Computed values

rhombohedral Pd3Ni3In14 (#160), Pt_Ni center, 1/6 substitution | mBEEF (remark: doubtful: it includes the strain energy of another functional's geometry) | substitution energy -1.11 eV
hexagonal Ti3Sn, Pt_Sn center, 1/6 substitution | SevenNet-l3i5 (machine-learned potential) | substitution energy -0.69 eV
C15 NbCr2, Ag_Nb center, 1/8 substitution | TPSS | substitution energy 1.48 eV
trigonal Mg2CdHgSe4 (#156), Li_Cd center, 1/4 substitution | HSE06 (remark: doubtful: it includes the strain energy of another functional's geometry) | substitution energy 0.45 eV
Pd2Ag7 (P-62m), In substituting for Ag (13-fold site), 1 in 21 | PBEsol (remark: doubtful) | substitution energy -0.81 eV
HfTi3C2Se2 (P3m1), N substituting for C (next to 3 Hf and 3 Ti), 1 in 8 | r2SCAN (remark: doubtful) | substitution energy -1.26 eV
rhombohedral ScIr2Ga4 (#166), Si_Ga center (10-fold site), 1/16 substitution | PBEsol | substitution energy -0.49 eV
Cu2CdGeTe4 (I-42m), Ni substituting for Cd, 1 in 4 | r2SCAN | substitution energy 1.06 eV
hR24-WB3 (#166), P_B center, 1/24 substitution | LDA (remark: doubtful: it includes the strain energy of another functional's geometry) | substitution energy 2.66 eV
tetragonal ordered Sr0.75Ca0.25F2 (#139), Ag_Ca center, 1/4 substitution | PBEsol | substitution energy 9.46 eV
tetragonal MgRuFeP2 (#119), Pt_Ru center, 1/5 substitution | r2SCAN | substitution energy 0.48 eV
stannite Cu2ZnGeSe4 (I-42m), Te substituting for Cu, 1 in 10 | HSE06 (remark: doubtful: it includes the strain energy of another functional's geometry) | substitution energy 3.15 eV
tetragonal CeMo2CSi2 (#123), Al_Si center, 1/8 substitution | SevenNet-l3i5 (machine-learned potential) | substitution energy 0.85 eV
α2-Ti3Al, Au_Al center, 1/6 substitution | LAK (remark: doubtful: it includes the strain energy of another functional's geometry) | substitution energy 0.78 eV
monoclinic La6GeSe5 (#12), I_Se center (site 3 of 3), 1/15 substitution | r2SCAN | substitution energy 2.01 eV
Sc2CoSnO6 (R3), N substituting for O (site 1 of 2), 1 in 24 | r2SCAN+rVV10 (remark: doubtful: it includes the strain energy of another functional's geometry) | substitution energy 4.38 eV